First-principles data

With r2SCAN+D3(BJ), we obtain for the point defect V_Te⁰ (next to 3 Sb) in ScSbSeTe2 in C2/m, No. 12 (30-atom supercell) an average displacement of first-nearest-neighbor atoms away from the defect site of -0.195 Å and a maximum host-atom displacement Δr_max of 0.318 Å.

Calculations on a (110)-oriented surface of NbWMo3 in I4mm, No. 107 (8.9 Å slab) with GGA-PBEsol yield an electron work function of 4.61 eV.

Calculations on ScAg3As2O7N in Cm, No. 8 (dopants on nearby sites) with HSE06 hybrid DFT yield a lattice parameter along the a axis of 16.20 Å, a unit-cell parameter b of 5.805 Å, a cell parameter along the c axis of 9.212 Å and a d_min(N–N) of 2.800 Å.

Calculations on a neutral Au vacancy in Pd2Au3AgIn3 in P-62m (27-atom cell, from the pure elements) with HSE06 hybrid DFT (remark: doubtful: it includes the strain energy of another functional's geometry) yield a formation energy E_f of 0.34 eV.

With r2SCAN meta-GGA, we obtain for Ag substituting for Sn in Ni3Sn in P63/mmc (1 in 6) a lattice parameter along the a axis of 5.242 Å, a cell parameter along the c axis of 4.189 Å, a mean dopant–neighbour distance over the 12 closest atoms of 2.626 Å and a change in average atomic volume of -0.558 %.

With PET-MAD-S 1.6 (machine-learned potential), we obtain for the point defect Sb_S (site 1 of 4) in Hf2ZrNbS8 in P-3m1, No. 164 (1 in every 24 substituted) (remark: doubtful: it includes the strain energy of another functional's geometry) a ΔE_sub of 3.37 eV.

Calculations on the point defect Sb_Si in ordered FeGe0.5Si0.5 in P4/mmm, No. 123 (1 in every 8 substituted) with HSE06 hybrid DFT (remark: doubtful) yield a DOS within ~0.4 eV of E_F of 0.124 states/eV per atom.

With HSE06 hybrid DFT, we obtain for a (110)-oriented surface of LiNbFeSn in F-43m, No. 216 (4.3 Å slab) an electron work function of 3.35 eV.

Calculations on the (110) surface of InGaAs2 in Amm2 (8.7 Å film) with GGA-PBEsol yield an average nearest-neighbour interatomic distance of 2.573 Å, a geometric slab thickness excluding atomic radii of 8.240 Å and a minimum nearest-neighbour distance of 2.430 Å.

With PET-OMat-S (machine-learned potential), we obtain for BaMnRhP2 in F222 an average volume per atom of 19.6 Å³ per atom.

Calculations on Y2PdPtGa4Al8 in I4/mmm, No. 139 with r2SCAN meta-GGA yield a theoretical energy gap of 0.00 eV.

With GGA-PBEsol, we obtain for the point defect H_i⁰ in Ba4Bi2O in P21/m, No. 11 (28-atom supercell) (remark: doubtful) a net spin magnetization integrated over the cell of 0.121 μB and a maximum atom-resolved spin moment of 0.023 μB.

With MGGAC, we obtain for the point defect Pt_Ni⁰ (next to 4 Co, 4 Ni and 4 Pt) in Co3Pt2Ni3 in P-4m2, No. 115 (32-atom supercell) a DOS within ~0.4 eV of E_F of 0.679 states/eV per atom, a spin polarization ratio near the Fermi energy of -59.60 %, a net spin magnetization integrated over the cell of 35.78 μB and a maximum atom-resolved spin moment of 2.141 μB.

With r2SCAN meta-GGA, we obtain for the point defect Hg_i⁰ in Cd4Hg2S3Se3 in Pmm2, No. 25 (24-atom supercell, referenced to the pure elements) a formation energy E_f of 1.90 eV.

With r2SCAN meta-GGA, we obtain for the point defect K_Sr in cesium strontium fluoride (CsSrF3) in Pm-3m, No. 221 (1 in every 8 substituted) a lattice parameter along the a axis of 4.774 Å, a mean dopant–neighbour distance over the 6 closest atoms of 2.452 Å and a change in average atomic volume of 0.669 %.

Calculations on a neutral Ga interstitial in Sr2IrCu3Ga4 in P-4m2 (30-atom cell, from the pure elements) with BEEF-vdW (remark: doubtful: it includes the strain energy of another functional's geometry) yield a formation energy E_f of 1.83 eV.

Calculations on a (100)-oriented surface of Sr2Au2Sb in Immm, No. 71 (11.4 Å slab) with mBEEF yield a DOS within ~0.2 eV of E_F of 0.278 states/eV per atom.

With HSE06 hybrid DFT, we obtain for the (10-11) surface of Sn4Bi2P in R-3m (11.0 Å film) a DOS within ~0.2 eV of E_F of 0.371 states/eV per atom.

With PBEsol+D3(BJ)-ATM, we obtain for the point defect S_i⁰ in neptunium monosulfide (NpS) in Fm-3m, No. 225 (supercell size: 32 atoms, chemical potential limit: S-rich) (remark: doubtful: it includes the strain energy of another functional's geometry) a formation energy E_f of 1.60 eV.

With LDA+SOC, we obtain for the point defect Br_S in germanium disulfide (GeS2) in P42/nmc, No. 137 (1 in every 16 substituted) (remark: doubtful: it includes the strain energy of another functional's geometry) a ΔE_sub of 0.67 eV.

Calculations on Sn substituting for In (site 3 of 5) in In5N3P2 in Cm (1 in 15) with GGA-PBEsol yield a DOS within ~0.4 eV of E_F of 0.091 states/eV per atom.

Calculations on Sr6ZrO8 in Fm-3m, No. 225 with vdW-DF2 yield a stiffness matrix element C44 of 52.95 GPa and a Poisson's ratio (Voigt–Reuss–Hill average) of 0.232.

With SevenNet-l3i5+D3(BJ) (machine-learned potential), we obtain for Sr6TiO8 in Fm-3m, No. 225 a longitudinal sound speed in the polycrystalline material of 6.065 km/s, a transverse wave speed c_T in a polycrystalline solid of 3.527 km/s and a θ_D from the mean sound velocity of 454.4 K.

With DFT-LDA, we obtain for PtPd2Ge4 in P-1, No. 2 a DOS within ~0.4 eV of E_F of 0.359 states/eV per atom.

Calculations on PbNbF6 in Fm-3m with PET-MAD-S 1.6 (machine-learned potential) yield a B_0 of 53 GPa.

Calculations on the point defect Sn_i⁰ in Pb3SnS4 in R-3m, No. 166 (32-atom supercell, referenced to the pure elements) with mBEEF (remark: doubtful: it includes the strain energy of another functional's geometry) yield a formation energy E_f of 3.00 eV.

With DFT-LDA, we obtain for the point defect V_S⁰ (site 1 of 7) in NbW3S7Te in P3m1, No. 156 (36-atom supercell, referenced to the pure elements) (remark: doubtful: it includes the strain energy of another functional's geometry) a formation energy E_f of 4.36 eV.

Calculations on the point defect Ga_Al in TaRuCoAl in F-43m, No. 216 (1 in every 8 substituted) with vdW-DF2 (remark: doubtful: it includes the strain energy of another functional's geometry) yield a ΔE_sub of 1.09 eV.

With HISS, we obtain for ordered V3Sn0.5Ge0.5 in Pm-3, No. 200 a DOS within ~0.4 eV of E_F of 0.752 states/eV per atom.

With TM, we obtain for a (11-20)-oriented surface of LaYBi2 in R-3m, No. 166 (11.3 Å slab) an electron work function of 3.67 eV.

With r2SCAN meta-GGA, we obtain for the (100) surface of CoCrAs2 in Pmn21 (6.9 Å film) a DOS within ~0.4 eV of E_F of 0.487 states/eV per atom, a spin polarization ratio near the Fermi energy of 15.39 % and a maximum atom-resolved spin moment of 3.180 μB.

With GGA-PBEsol, we obtain for Ti4As3 in I-43d, No. 220 a DOS within ~0.4 eV of E_F of 0.783 states/eV per atom.